Computed values

At the r²SCAN+rVV10 level, Ga₄Te₅ [R32] shows a bulk elastic modulus of 25 GPa.